Calculated properties

With LAK on r2SCAN geometries, we obtain for an O atom (bonded to 1 In and 2 Ga; 3.59 Å from the defect) at an O vacancy holding one H (charge +1; as H on metal; the missing O was bonded to 1 In and 2 Ga; nearest metals Ga at 1.8 Å, In at 2.2 Å, Ga at 2.5 Å, Ga at 3.4 Å and Ga at 3.8 Å) in amorphous In-Ga-Zn oxide (In:Ga:Zn = 2:3:1) (remark: such values missed their lab check; a learned potential made the glass) a quadrupole coupling C_Q of ¹⁷O of 4.39 MHz.